V_Zn–2H near the a-HfO2/a-InGaZn4O7 interface, 2.2 Å into the amorphous InGaZn4O7 from interface 1; HSE06 (remark: one site in one model; a metastable level; the passivant doesn't stay bonded at the defect; the defect moves or rebonds away from this site; includes a wider rearrangement of the stack; this method missed its lab check); ε(+2/0) − E_VBM, a-InGaZn4O7 1.46 eV
a-In–Ga–Zn–O with cation ratio In:Ga:Zn = 2:1:3, Zn atom (bonded to 5 O; 2.74 Å from the defect) at interstitial H (charge -1; as a hydroxyl; nearest metals In at 2.5 Å, Zn at 2.7 Å, In at 2.8 Å, In at 2.8 Å and In at 3.1 Å); HSE06 on r²SCAN geometries (remark: such values missed their lab check; a learned potential made the glass; it may ionize in a larger cell; metals trap two of the electrons, and in HSE06 such forms are almost never as stable as charge +1; includes a lasting rearrangement of the glass); ⁶⁷Zn quadrupolar coupling constant C_Q 15.0 MHz
amorphous ternary oxide containing indium and zinc in a mole ratio of 1 to 1, O atom (bonded to 2 In and 2 Zn at 1.93 to 2.14 Å), defect-free, quenched sample 2; HSE06 on r²SCAN geometries (remark: such values missed their lab check; a learned potential made the glass); ¹⁷O C_Q -1.98 MHz
LaRh in Cmcm, r2SCAN structure, axes a < c < b; HSE06 + Boltzmann transport with a constant mean free path (remark: the same calculation in r2SCAN missed its lab check); 295 K ordinary Hall coeff. (low field, B along a, − for electrons, + for holes) -6.26 ×10⁻¹⁰ m³/C; ordinary Hall coefficient R0 at 295 K in a weak field parallel to b (negative for electron-like carriers) 12.9 ×10⁻¹⁰ m³/C; 295 K low-field ordinary Hall coefficient (B along c, electrons negative, holes positive) -23.0 ×10⁻¹⁰ m³/C; direction-averaged ordinary low-field Hall coefficient RH at 295 K (negative for electrons) -5.45 ×10⁻¹⁰ m³/C
amorphous In-Ga-Zn oxide (In:Ga:Zn = 1:2:1), In atom (bonded to 5 O; to 6 O without the defect; 2.50 Å from the defect) at an O vacancy holding two H (charge +2; as one H on metal and a hydroxyl; the missing O was bonded to 2 In, 1 Ga and 1 Zn; nearest metals Zn at 2.0 Å, Ga at 2.1 Å, In at 2.5 Å, In at 2.9 Å and Ga at 3.2 Å); r²SCAN (remark: not checked against measurements; a learned potential made the glass; without the cell's charged background, about 0.2 eV higher per unit of positive charge; with the core hole its sign may differ); initial-state chemical shift of the In 1s binding energy from its mean in the defect-free film 0.53 eV; initial-state In 1s core-level binding energy shift relative to the same atom in the defect-free structure 0.47 eV
a-In–Ga–Zn–O with cation ratio In:Ga:Zn = 3:1:1, O atom (bonded to 2 In and 2 Zn; 3.40 Å from the defect) at interstitial H (charge +1; as a hydroxyl; nearest metals Zn at 2.4 Å, Zn at 2.4 Å, In at 2.6 Å, Zn at 2.8 Å and Zn at 2.9 Å); r²SCAN (remark: not checked against measurements; a learned potential made the glass; without the cell's charged background, about 0.2 eV higher per unit of positive charge; with the core hole its sign may differ); initial-state chemical shift of the O 1s binding energy from its mean in the defect-free film 0.07 eV; initial-state O 1s core-level binding energy shift relative to the same atom in the defect-free structure 0.26 eV
an O vacancy holding one H in amorphous InGaZnO4 (cooled at 270 K/ps), mean over sites; HISS + transition-state theory with r²SCAN prefactors (remark: a learned potential made the glass; not checked against measurements; in r2SCAN it would probably ionise first at some sites); log10(k/s⁻¹) for the lowest-barrier M–H → hydroxyl conversion at 100 °C, q = +1 -6.8; log10(k/s⁻¹) for the lowest-barrier M–H → hydroxyl conversion at 250 °C, q = +1 -1.0; log10(k/s⁻¹) for the lowest-barrier M–H → hydroxyl conversion at 400 °C, q = +1 2.2
La on Ru's site in a stack of amorphous HfO2 between Ru(0001) electrodes, 1.0 Å from the electrode's outer plane at interface 1, at a site bonded to 1 Hf + 9 Ru, 10.5×10¹³ per cm²; GGA-PBEsol (remark: one site in one model; the defect moves or rebonds away from this site; only its sign was checked against measurements); change in n-type Schottky barrier height, ΔSBH_n (positive with rising EWF) -0.03 eV
bare RuAl(110), etch step XeF2(g) → F (on 2 Al) + XeF (on 1 Ru) (XeF2 breaking its Xe-F bond), 1.00 nm² cell; rev-vdW-DF2//r²SCAN+rVV10 (remark: not checked against measurements; its electronic state is in doubt; r2SCAN+rVV10's magnetism here may be an artefact); product energy with respect to the separated reactants -2.85 eV
reaction CCHCHCCHC* → CHCCHCHC* + C* on Rh(111) precovered with 4.0 CO per nm², 1.01 nm² cell; harmonic transition-state theory on rev-vdW-DF2 (remark: this method missed its lab check on clean surfaces' barriers); log10 of the forward rate constant in s⁻¹ at 200 °C -0.7; log10 of the forward rate constant in s⁻¹ at 300 °C 1.8; log10 of the forward rate constant in s⁻¹ at 400 °C 3.6; log10 of the backward rate constant in site⁻¹ s⁻¹ at 300 °C and unit coverages 2.6
Os in #194, free-standing (0001) nanofilm (thickness 0.65 nm), 3 atomic layers, 300 K, current along [11-20]; PBEsol + non-self-consistent spin-orbit coupling on rescaled r²SCAN geometries (remark: not checked against measurements); width-normalised ballistic conductance for a chemical potential shift of -0.2 eV 9.84 G₀/nm; width-normalised ballistic conductance for a chemical potential shift of -0.1 eV 11.3 G₀/nm; width-normalised ballistic conductance for a chemical potential shift of +0.1 eV 12.4 G₀/nm; width-normalised ballistic conductance for a chemical potential shift of +0.2 eV 12.5 G₀/nm
bare monoclinic HfO2(-111), F atom (bonded to Hf of the surface; accepting an H bond from O) of reacted HF (split into F (on Hf) and H (on O)), coverage 0.76 per nm²; r²SCAN on r²SCAN+rVV10 geometries (remark: other products may be lower); atoms-in-molecules (AIM) charge on F in the ground state -0.74 e; QTAIM charge of F in the presence of the core hole, including the hole's charge 0.01 e; extra electrons in the adsorbate's Bader volumes with the core hole relative to the ground state (overestimate of charge transfer) 0.24
gas-phase dissociative ionization e⁻ + Rh(Me-amd)(cod) → Rh(Me-amd)⁺ + cod + 2 e⁻, Me-amd: N,N'-dimethylacetamidinato, cod: 1,5-cyclooctadiene; ωB97M-V//ωB97X-D3(BJ) (remark: not checked against measurements); thermochemical onset at 0 K 9.83 eV
gas-phase dissociative ionization e⁻ + NEt3 → CH3CH2N(CH2)CH2CH3⁺ + CH3 + 2 e⁻, parent molecule: triethylamine; B2GP-PLYP-D3(BJ)//ωB97X-D3(BJ) (remark: this method's mean absolute error is over its lab check's limit); thermochemical onset at 0 K 8.48 eV
Al2O3(0001) (α phase, clean surface), ordered monolayer of the amine C18H39N (R-NH2 → RNH2*, R = octadecyl), 2.56 molecules per nm², 1 per cell; rev-vdW-DF2; tail gauche bond count 0 per cell; average number of bonds to the surface 1 per molecule; adsorbate–substrate bond distance r(N–Al) 1.98 angstrom
reaction MoCp(CO)2(NO)* + O* → Mo(CO)2(NO)* + cyclo[CH(O)CHCHCHCH]* on Mo(110); rev-vdW-DF2 (remark: this method puts whole depositions too far uphill); ΔEr (each adsorbed species calculated separately) 1.84 eV
H_i point defect near the interface of a-HfO2 on a-Al2O3, 4.5 Å into the amorphous HfO2 from interface 2, bonded to 1 O at charge +1, bonded to 2 Hf at charge -1; HSE06 (remark: one site in one model; a metastable level; the H stays a proton, with its electrons on the stack's own atoms; this method missed its lab check; includes rebonding); vertical CTL (0 → +1) referenced to the VBM of a-HfO2 3.59 eV; E_rel (q: 0 → +1, after the vertical transition) 1.19 eV; ΔQ (+1/0) 5.2 amu^½ Å
gas-phase reaction SiH3(NSi2H6) + H2O → SiH3(OH) + disilazane, NSi2H6: disilylamido; ωB97M-V//PBE0-D3(BJ) (remark: not checked against measurements; the barrier from the reactants' complex may be much higher); single-step enthalpy barrier at 298 K from separated reactants 106.6 kJ mol⁻¹; activation Gibbs energy ΔG‡ at 298 K and 1 bar for a single step, with separated reactants as the zero of energy 151 kJ mol⁻¹; activation Gibbs energy ΔG‡ at 500 K and 1 bar for a single step, with separated reactants as the zero of energy 181 kJ mol⁻¹; activation Gibbs energy ΔG‡ at 700 K and 1 bar for a single step, with separated reactants as the zero of energy 211 kJ mol⁻¹
the gas-phase dissociative ionization e⁻ + GeH2(OH) → GeH2 + OH⁺ + 2 e⁻; r²SCAN-D4//ωB97X-D3(BJ) (remark: not checked against measurements); thermochemical onset at 0 K 16.29 eV
SiH4 adsorbate on β-phase Si3N4(0001) with 6.0 Cl and 6.0 NH per nm², coverage 0.67 per nm², intact; RPA@PBEsol//r²SCAN+rVV10 (remark: not checked against measurements); adsorbate binding energy Eb (more negative = stronger binding) -0.11 eV
CHCHC(CHC)CHC(a) → CCHC(CHC)CHC(a) + H(a) on the Co(0001) facet; rev-vdW-DF2; stretched C-H bond length in the TS geometry (bond breaking) 1.65 angstrom; ν‡ (magnitude of the imaginary frequency, fixed slab) 758 cm-1; q_ads(TS), net Bader charge -1.65 e; ZPE(TS) − ZPE(reactant state) -0.13 eV
the gas-phase dissociation GaBr2I → GaBr2 + I; r²SCAN-D4//ωB97X-D3(BJ) (remark: not checked against measurements); BDE(0 K) 2.81 eV
initially bare Ag(111), after adsorbing 13.9 Cl per nm², 0.86 nm² cell; r²SCAN+rVV10 (remark: a rebuilt layer, which a real surface needn't reach; this method missed its lab check on level shifts); work function (WF) 5.96 eV; ΔΦ relative to the unmodified surface 1.45 eV
solid Cu2(C14H25N2O)2 (C14H25N2O has SMILES COC(=NC1CCCCC1)[N-]C1CCCCC1), molecular crystal, space group P21/c, 2 formula units per primitive cell; rev-vdW-DF2; Cu-N bond length (avg.) 1.877 angstrom; mean bridged Cu-Cu distance 2.454 Å; shortest intermolecular H···H distance 2.08 angstrom; nearest C–H distance between neighboring molecules 2.78 angstrom; nearest O–H distance between neighboring molecules 2.56 angstrom; nearest Cu–C distance between neighboring molecules 3.86 angstrom